Simulation summary

formula  space group  system  method  remark  result
Al5BN6  P-62m  -  DFT (LDA)  doubtful: it includes the strain energy of another functional's geometry  energy of mixing from BN and AlN in the P-6m2 structure 136.9 meV/atom
TaNbAsP  Imm2  (0 1 0) surface, film thickness 6.8 Å  DFT (LDA)  -  density of states within about 0.2 eV of the Fermi level 0.645 states/eV per atom